- NiTiHfSi$_2$ (I-4m2, no. 119), (100) face, 3.8 Å slab: r²SCAN+rVV10 CBM depth below vacuum 3.39 eV